the gas-phase dissociative ionization e⁻ + CdBr → Cd⁺ + Br + 2 e⁻ | ωB97M-V//ωB97X-D3(BJ) (remark: not checked against measurements) | thermochemical threshold at 0 K: 10.29 eV
the gas-phase dissociation BCl2(OiPr)⁻ → BCl(OiPr)⁻ (as loosely held pieces) + Cl | ωB97M-V//ωB97X-D3(BJ) (remark: not checked against measurements; the ion is at best metastable; a dipole-bound anion wouldn't show in this basis) | D(0 K): 3.53 eV
CdS (P63mc), inversion domain boundary of the type IDB* on (10-10), after sliding sideways from the ideal structure, under 2% compressive biaxial strain in the plane, repeated every 30 Å | r²SCAN (remark: not checked against measurements; a shift away from the gap comes only from the repetition) | computed bandgap narrowing: -0.003 eV | valence band edge shift with respect to the perfect crystal: 0.008 eV | conduction band minimum relative to that of the pristine bulk: 0.011 eV
Si3N4, recoiling N atom, β-Si3N4 structure, off the threefold axes, bonded to 3 Si, 182-atom cell at 0 K, kicked along [-0.5 1 -0.5 -0.02], 62° from pointing at a bonded neighbour, on a line that passes 0.0 Å from the N atom 4.8 Å ahead, one trajectory after a recoil of 29.7 eV | r²SCAN (remark: not checked against measurements) | stored defect energy after relaxation: 10.05 eV
gaseous TiCl3(OPh) | PBE0-D3(BJ) | Ti-Cl bond length (central atom to ligand): 2.184 Å | Ti-O bond length (central atom to ligand): 1.736 Å | central Ti atomic charge from intrinsic atomic orbitals: 1.27 e | q(Ti) of the central atom from Bader analysis: 2.14 e
adsorbate-free Ir (111) facet, C atom (bonded to 2 O and C, and to Ir of the surface) of intact adsorbed CF3COOH, coverage 0.98 per nm² | r2SCAN ΔSCF on r2SCAN+rVV10 geometries (remark: not checked against measurements) | C 1s core-level shift relative to C bonded to 2 O and one C in gas-phase CF3COOH after adding the work function of the adsorbate-free surface: -4.41 eV | initial-state C 1s CLS vs C bonded to 2 O and C in CF3COOH(g), with the adsorbate-free surface work function Φ added: -0.38 eV | final-state effect on the carbon 1s core-level shift from carbon bonded to 2 O and another C in an isolated CF3COOH molecule after vacuum-level alignment with the adsorbate-free surface's work function: -4.03 eV
Zn/Zr co-doped zinc-blende AlN (4.17% Zn and 4.17% Zr, as fractions of cation sites), stress-free, one quasi-random Al44Zn2Zr2N48 cell | PBEsol (remark: not checked against measurements) | unit-cell dimension a: 4.410 Å
gas-phase dissociative electron attachment e⁻ + Ru(C2Me2)(CO)4 → Ru(C2Me2)(CO)3⁻ + CO, C2Me2: 2-butyne | ωB97M-V//ωB97X-D3(BJ) (remark: not checked against measurements) | thermochemical threshold at 0 K: -0.27 eV
otherwise H-covered 3C-SiC(001)-2×1, band of the Si-H stretch of SiH bonded to two C and Si (one mode per cell) at the reacting site after the step C2H2(g) → C2H2* (at the two atoms of one dimer (bare Si and bare Si)), 1.5 nm² cell | PBEsol (remark: not checked against measurements; the product may have lower forms; rough, from few k-points) | infrared band strength per cell, summed over the two in-plane axes: 120 km/mol
wurtzite-structure AlN with an overall cation-site B fraction of 25% and the dopants placed only in every other basal plane, stress-free, Al36B12N48 cell, lowest unconstrained path found for polarization reversal in 48 formula units | r2SCAN+rVV10 (remark: not checked against measurements) | polarization reversal barrier: 69.5 meV per formula unit
alpha-gallium oxide, As substituting for Ga | HSE06 | closest arsenic–oxygen distance, charge state +2: 1.80 Å | distance of the As atom from the lattice site, charge +2: 0.13 Å | closest arsenic–oxygen distance, charge state 0: 2.04 Å | distance of the As atom from the lattice site, charge 0: 0.03 Å
the gas-phase ligand exchange MoF5 + BH3 → MoHF4 + BH2F | transition-state theory with Eckart tunneling on r2SCAN-D4//ωB97X-D3(BJ) (remark: not checked against measurements; in ωB97M-V at 300 °C it's limited by collisions, so only an upper bound; overstated, as the saddle lies below the reactants) | log10 of the bimolecular rate constant in cm³/(molecule·s) at 100 °C (high-pressure limit): -9.2 | log10 of the bimolecular rate constant in cm³/(molecule·s) at 200 °C (high-pressure limit): -9.2 | log10 of the bimolecular rate constant in cm³/(molecule·s) at 300 °C (high-pressure limit): -9.2 | log10 of the bimolecular rate constant in cm³/(molecule·s) at 400 °C (high-pressure limit): -9.3
EtCpH adsorbed on Si-terminated IrSi(011) (axes b < a < c), EtCpH: 1-ethylcyclopentadiene | optB88-vdW//rev-vdW-DF2 (remark: the same calculation in rev-vdW-DF2 missed its lab check on binding energies) | G_ads (harmonic), 10 Pa, 200 °C: -0.37 eV | G_ads (harmonic), 10 Pa, 300 °C: -0.07 eV | G_ads (harmonic), 10 Pa, 400 °C: 0.23 eV
amorphous multicomponent oxide with In, Ga and Zn cations in a mole ratio of 1:2:1, O atom (bonded to 3 In and 1 Ga; 3.81 Å from the defect) at interstitial H (charge +1; as a hydroxyl; nearest metals Zn at 2.5 Å, Zn at 2.5 Å, Zn at 2.5 Å, Ga at 3.2 Å and Ga at 3.2 Å) | r²SCAN (remark: such values missed their lab check; a learned potential made the glass) | oxygen-17 quadrupolar coupling C_Q: -2.98 MHz | EFG asymmetry parameter η: 0.81
amorphous Si44O66 cell representing SiOₓ at x = 1.5, reaction Si-Si + H2O → Si-OH + H-Si of one molecule with one Si-Si bond, at one 2.41 Å bond picked for a low transition state, with the attacked Si bonded to 2 O and 2 Si, and the leaving Si to 4 Si at angles of 97°, 118° and 121° to the bond, with the molecule beside it, before it reacts | r2SCAN+rVV10 (remark: the glass is a bond-switching model) | QTAIM charge of the attacked Si center: 1.88 e | Bader charge of the leaving silicon: 0.29 e | Bader charge on the O atom of the molecule: -1.28 e | AIM charge on the hydrogen atom being transferred: 0.64 e
aqueous reaction with reactants Si(OCH3)3(CH2CH2CH3) and H2O and products Si(OH)(OCH3)2(CH2CH2CH3) and CH3OH, undissociated molecules at 1 mol/L in pure water, no explicit solvent | LC-ωPBE-D3(BJ)/SMD//B3LYP-D4 (remark: checked against only a few measurements) | ΔrG(25 °C): -8.4 kJ mol⁻¹
AlH2(iPr-amd) adsorbed on Al-terminated θ-CuAl2(001), iPr-amd: N,N'-diisopropylacetamidinate | rev-vdW-DF2 (remark: this method missed its lab check) | adsorption energy E_ads (negative = bound): -1.86 eV | energy of formation from Al(s), CH4(g), NH3(g) and H2(g): 4.36 eV
the reaction TaCpN(CO)* → TaCpN* + CO* on N-terminated ε-TaN(10-11) | RPBE//rev-vdW-DF2 | energy barrier for the surface reaction from the adsorbed initial state: 0.60 eV
methylated amorphous SiO2 (a model of SiOCH), with 2.8 Si-CH3 and 1.4 OH per nm², tricarbonyl(trimethylenemethane)ruthenium adsorbed on a full inhibitor layer of HCOOH (bound by HCOOH + OH* → CHO2* + H2O; 1.4 per nm²), 1.45 nm² cell, gas at 10 Pa | transition-state theory on optB88-vdW//r2SCAN+rVV10 (remark: not checked against measurements; one patch of a glass that a learned potential made; the slab may have a lower form; with estimated vibrations) | log10 θeq of the intact molecule at 250 °C, neglecting reactions: -8.2
the aqueous cleavage of the Al-O bond of Al(OH)2(H2O)-OSi(OH)3 (a cluster model of a silicate of Al) by oxalic acid, 3 further explicit waters, etchant at 1 mol/L, a path on which the metal first binds the new group | r2SCAN-D4/SMD//B3LYP-D4 (remark: this method missed its lab check; includes the metal's uptake of water; the metal may hold too few waters; forms with a further bridge, which can be much lower, were left out) | G_rel of the reactant complex (RC) at 25 °C, with the infinitely separated reactants set to zero: -23.7 kJ mol⁻¹ | Gibbs free energy of the first transition state (Al-O bond formation) relative to the separated reactants at 25 °C: -4.1 kJ mol⁻¹ | G(first intermediate) − G(separated reactants) at 25 °C (intermediate with the bond intact and a new non-water group on the metal): -53.5 kJ mol⁻¹ | ΔG(separated reactants → transition state 2) for forming the Al–O bond at 25 °C: -27.9 kJ mol⁻¹ | ΔG of the second intermediate vs. separated reactants (bond intact, new ligand other than H2O on the metal, 25 °C): -96.5 kJ mol⁻¹ | free energy of the third activated complex (H transfer) relative to the sum of the individual reactant free energies at 25 °C: -60.9 kJ mol⁻¹
amorphous Al2O3 surface with an F coverage of 7.2 nm⁻², reaction Al* + 3 F* → Al vacancy + AlF3(g) at a top Al atom (originally bonded to 2 O and 2 F), 1.11 nm² cell | RPBE//r2SCAN+rVV10 (remark: not checked against measurements; one patch of a glass that a learned potential made; the surface is metastable, as it has a lower form) | desorption energy of the etching product: 1.75 eV
am-InGaZnO4 with a surface OH concentration of 6.9 per nm², N atom (in C6H18N3Ti; bonded to 2 C and Ti, and to Ga of the surface) of the adsorbed product of the step O-H* + Ti(NMe2)4 → O-Ti(NMe2)3* + HNMe2, coverage 0.86 per nm² | HSE06 ΔSCF on r2SCAN+rVV10 geometries (remark: its lab check passed, but had no case like this; one small patch, and a learned potential made the glass; the surface is metastable, as it has a lower form; the product may have lower forms) | EB(N 1s) (adsorbate-free surface E_vac = 0, calibrated to one experimental line): 403.51 eV
Te + W system (two neutral atoms in free space), lowest electronic state found, relative to the separate atoms | scalar-relativistic Hartree-Fock (remark: not checked against measurements; lacks spin-orbit coupling, which matters here) | interatomic potential at 1.1 Å: 202.9 eV | interatomic potential at 1.2 Å: 135.7 eV | interatomic potential at 1.3 Å: 92.25 eV | interatomic potential at 1.4 Å: 62.55 eV | interatomic potential at 1.5 Å: 42.26 eV | interatomic potential at 1.6 Å: 28.34 eV
Al3Zr (zirconium trialuminide) (I4/mmm), off-center H_Al, the 4c Al site, D023 structure | RPBE + defect scattering theory (remark: not checked against measurements) | orientationally averaged specific residual resistivity (dilute limit): 13.0 μΩ cm per at.%